First-principles data

- orthorhombic AcGaN2 in Pmmn, no. 59: r²SCAN crystal density 9.15 g cm⁻³, atomisation energy per atom 4.88 eV per atom
- tetragonal Sr2NiRuO6 in I4/m, no. 87: r²SCAN crystal density 6.05 g cm⁻³, ΔE vs. competing phases 43 meV per atom, atomisation energy per atom 5.17 eV per atom, electronic DOS g(EF) 0.56 per eV per atom
- trigonal Sc2WOs3 in P-3m1, no. 164: r²SCAN crystal density 14.76 g cm⁻³, ΔE vs. competing phases -7 meV per atom, atomisation energy per atom 7.12 eV per atom, electronic DOS g(EF) 0.16 per eV per atom
- tetragonal Cu2WTe4 in I-42m, no. 121: r2SCAN+rVV10 crystal density 7.01 g cm⁻³, ΔE vs. competing phases 34 meV per atom, atomisation energy per atom 3.87 eV per atom
- orthorhombic NbCuAg in Cmme, no. 67: r²SCAN crystal density 9.29 g cm⁻³, ΔE vs. competing phases 78 meV per atom, atomisation energy per atom 4.32 eV per atom, electronic DOS g(EF) 0.44 per eV per atom
- tetragonal CuPb2Sn in I4/mcm, no. 140: r²SCAN crystal density 9.93 g cm⁻³, ΔE vs. competing phases 80 meV per atom, atomisation energy per atom 3.12 eV per atom, electronic DOS g(EF) 0.40 per eV per atom
- monoclinic SrO2 in C2/c, no. 15: r²SCAN crystal density 4.42 g cm⁻³, atomisation energy per atom 4.58 eV per atom [experiment: SrO2 (I4/mmm): density = 4.78 g/cm³]
- tetragonal Nb3MoTe2 in P4mm, no. 99: r2SCAN+rVV10 crystal density 8.22 g cm⁻³, ΔE vs. competing phases 110 meV per atom, atomisation energy per atom 5.50 eV per atom, electronic DOS g(EF) 1.02 per eV per atom
- monoclinic Sr16PbSn7O32 in P2/m, no. 10: r2SCANh crystal density 5.87 g cm⁻³
- tetragonal HgInP2 in I-42m, no. 121: r2SCAN+rVV10 crystal density 6.02 g cm⁻³, atomisation energy per atom 2.43 eV per atom, electronic DOS g(EF) 0.381 per eV per atom
- triclinic NaZn6TlGe8As16 in P1, no. 1: r²SCAN crystal density 5.30 g cm⁻³, ΔE vs. competing phases 48 meV per atom, atomisation energy per atom 2.95 eV per atom
- tetragonal V7O8 in I-42m, no. 121: r²SCAN crystal density 5.39 g cm⁻³, ΔE vs. competing phases 36 meV per atom, atomisation energy per atom 6.07 eV per atom, electronic DOS g(EF) 0.49 per eV per atom
- hexagonal Zr6NiSb2 in P-62m, no. 189: r²SCAN crystal density 7.34 g cm⁻³, ΔE vs. competing phases -46 meV per atom, atomisation energy per atom 5.53 eV per atom, electronic DOS g(EF) 0.73 per eV per atom
- trigonal Rh3Pt3Sn2Bi4 in P-3m1, no. 164: r2SCAN+rVV10 crystal density 13.02 g cm⁻³, ΔE vs. competing phases 33 meV per atom, atomisation energy per atom 4.73 eV per atom, electronic DOS g(EF) 0.48 per eV per atom
- La3AsS3 in P213: r²SCAN crystal density 5.59 g cm⁻³, ΔE vs. competing phases 1 meV per atom, atomisation energy per atom 5.68 eV per atom
- bixbyite Al2O3: r²SCAN crystal density 3.86 g cm⁻³, ΔE vs. competing phases 40 meV per atom, atomisation energy per atom 6.41 eV per atom [experiment: Al2O3 (corundum, R-3c): density = 3.99 g/cm³ (ruby); Al2O3 (phase not stated): cohesive energy = 6.389 eV per atom (atomization enthalpy at 298 K, thermochemical cycle)]
- pyrochlore Y2Ge2O7: r²SCAN crystal density 5.93 g cm⁻³, ΔE vs. competing phases -48 meV per atom, atomisation energy per atom 6.12 eV per atom
- trigonal BaMg2N2 in P-3m1, no. 164: r²SCAN crystal density 4.52 g cm⁻³, ΔE vs. competing phases 79 meV per atom, atomisation energy per atom 3.75 eV per atom
- orthorhombic IrVO4 in Cmcm, no. 63: r2SCAN+U crystal density 6.88 g cm⁻³
- PdRuSbTe3 in P21: r2SCAN+rVV10 crystal density 8.62 g cm⁻³, ΔE vs. competing phases 38 meV per atom, atomisation energy per atom 3.94 eV per atom, electronic DOS g(EF) 0.53 per eV per atom
- tetragonal LiMgMn2Te4 in I-4, no. 82: r²SCAN crystal density 4.28 g cm⁻³, ΔE vs. competing phases 83 meV per atom, atomisation energy per atom 3.06 eV per atom, electronic DOS g(EF) 0.43 per eV per atom
- triclinic Ca7AgAl17Se32 in P1, no. 1: r²SCAN crystal density 3.82 g cm⁻³, ΔE vs. competing phases 42 meV per atom, atomisation energy per atom 4.08 eV per atom
- TiNiZn2 in F-43m: r²SCAN crystal density 7.51 g cm⁻³, ΔE vs. competing phases 22 meV per atom, atomisation energy per atom 3.38 eV per atom, electronic DOS g(EF) 0.42 per eV per atom
- trigonal Sc28InAs24Te8 in P-3m1, no. 164, spin polarization neglected: r2SCAN+rVV10 crystal density 5.12 g cm⁻³, atomisation energy per atom 5.01 eV per atom, electronic DOS g(EF) 0.118 per eV per atom